Computed values

* VCuO4 (Imma), +3% uniaxial strain along [001], other dimensions held: PBE strain energy 0.164 meV per atom, stress along the uniaxial loading direction (positive for tension) 0.572 GPa
* chalcopyrite copper gallium diselenide (I-42d, tetragonal), under biaxial strain of -1.2% in the (001) plane: MACE-MPA-0 (machine-learned potential) strain energy 1.441 meV per atom, half-trace of the in-plane stress tensor (compression negative) -0.854 GPa
* Cd3Hg3SeTe5 (Cm, monoclinic), uniaxial strain ε = +1% along [100]: Stillinger-Weber (force field) strain energy 0.495 meV per atom, stress along the uniaxial loading direction (positive for tension) 0.484 GPa
* PtNiAl3 (P3m1, trigonal), uniaxial strain ε = -1.6% along [1-100]: MACE-MPA-0 (machine-learned potential) strain energy 2.176 meV per atom, stress along the uniaxial loading direction (positive for tension) -2.903 GPa
* Nb2TiVO8 (Cm, monoclinic), under biaxial strain of -0.8% in the (001) plane: MACE-MPA-0 (machine-learned potential) strain energy 1.350 meV per atom, half-trace of the in-plane stress tensor (compression negative) -2.024 GPa
* TiCo2Al (P4/mmm, tetragonal), -4.5% strain along [001], no Poisson relaxation: SevenNet-0 (machine-learned potential) strain energy 19.35 meV per atom, stress along the uniaxial loading direction (positive for tension) -11.10 GPa
* K4Cl3Br (R-3m, rhombohedral), +3% biaxial strain parallel to (0001), zero out-of-plane strain: PET-MAD-S 1.6 (machine-learned potential) strain energy 6.781 meV per atom, half-trace of the in-plane stress tensor (compression negative) 1.050 GPa
* HfSnSe2Te2, free-standing 2D crystal, under an in-plane biaxial strain of -1%: MACE-MPA-0 (machine-learned potential) strain energy 1.795 meV per atom, mean in-plane stress (σxx + σyy)/2 (negative in compression) -0.631 N/m
* ilmenite-type magnesium metastannate (R-3, rhombohedral), uniaxial strain ε = +1.5% along [0001]: SevenNet-0 (machine-learned potential) strain energy 1.310 meV per atom, stress along the uniaxial loading direction (positive for tension) 2.407 GPa
* Cs2ZnS2 (Ibam, orthorhombic), under biaxial strain of +4.5% in the (001) plane: LDA strain energy 16.11 meV per atom, half-trace of the in-plane stress tensor (compression negative) 1.769 GPa
* CoNiSi2 (Pmn21, orthorhombic), under biaxial strain of +1.5% in the (100) plane: SevenNet-l3i5 (machine-learned potential) (remark: doubtful: it relaxed to a cell whose proportions differ from the given one's by over 8%) strain energy 1.583 meV per atom, half-trace of the in-plane stress tensor (compression negative) 1.573 GPa
* YBiIn2O6 (P-3m1, trigonal), under biaxial strain of +3% in the (0001) plane: SevenNet-l3i5 (machine-learned potential) strain energy 15.24 meV per atom, half-trace of the in-plane stress tensor (compression negative) 5.064 GPa
* Hf2TaNbC4 (C2/m, monoclinic), +2.25% shear deformation between [010] and [100]: MACE-MPA-0 (machine-learned potential) strain energy 4.153 meV per atom, shearing stress (τ) 5.001 GPa
* InSbSeTe2, free-standing 2D crystal, under an in-plane biaxial strain of +0.5%: PBE strain energy 0.176 meV per atom, mean in-plane stress (σxx + σyy)/2 (negative in compression) 0.378 N/m
* InGaS2, sheet, +1% biaxial strain in its plane: PBE strain energy 1.245 meV per atom, mean in-plane stress (σxx + σyy)/2 (negative in compression) 0.812 N/m
* PbZnTe2, free-standing 2D crystal, under an in-plane biaxial strain of -0.5%: PET-MAD-S 1.6 (machine-learned potential) strain energy 0.432 meV per atom, mean in-plane stress (σxx + σyy)/2 (negative in compression) -0.340 N/m
* magnesium oxide (Fm-3m, cubic), uniaxial strain ε = -2.4% along [111]: PBE+D3(BJ) strain energy 5.900 meV per atom, stress along the uniaxial loading direction (positive for tension) -8.162 GPa
* zirconium nitride (P63/mmc, hexagonal), +1% strain along [0001], no Poisson relaxation: SevenNet-0 (machine-learned potential) strain energy 1.938 meV per atom, stress along the uniaxial loading direction (positive for tension) 4.846 GPa
* B1 sodium fluoride, under biaxial strain of -0.75% in the (111) plane: PET-OMat-S (machine-learned potential) strain energy 0.429 meV per atom, half-trace of the in-plane stress tensor (compression negative) -0.700 GPa
* TaNbP2 (Pmm2, orthorhombic), under biaxial strain of -2% in the (001) plane: PBEsol strain energy 16.24 meV per atom, half-trace of the in-plane stress tensor (compression negative) -8.372 GPa
* Ga3AlP3As (Cm, monoclinic), uniaxial strain ε = +1.5% along [010]: MACE-MPA-0 (machine-learned potential) strain energy 1.664 meV per atom, stress along the uniaxial loading direction (positive for tension) 1.647 GPa
* BiSbS3, free-standing 2D crystal, under an in-plane biaxial strain of +1.6%: MACE-MPA-0 (machine-learned potential) strain energy 3.236 meV per atom, mean in-plane stress (σxx + σyy)/2 (negative in compression) 1.126 N/m
* CoPd (P3m1, trigonal), uniaxial strain ε = +2.4% along [0001]: EAM (force field) strain energy 4.459 meV per atom, stress along the uniaxial loading direction (positive for tension) 4.521 GPa
* MgCd2ZnO4 (P3m1, trigonal), under biaxial strain of -1.5% in the (0001) plane: PBEsol strain energy 2.928 meV per atom, half-trace of the in-plane stress tensor (compression negative) -2.101 GPa